DFT results

crystal & space group & functional & remark & mixing enthalpy with respect to C2/m Ti₃Cr₂N₅ and C2/m Ti₃Zr₂N₅ [meV atom⁻¹] \\
\hline
Ti3ZrCrN5 & Cm & LAK & doubtful: it includes the strain energy of another functional's geometry & 24.86 \\